First-principles data

Formula, Symmetry, Theory, Remark, Reciprocal of the direction-averaged inverse hole effective mass [m0]
ordered ZnGe0.5Si0.5SbAs, "C2, monoclinic", r²SCAN, doubtful: the gap is so narrow that the bands may be inverted, 0.105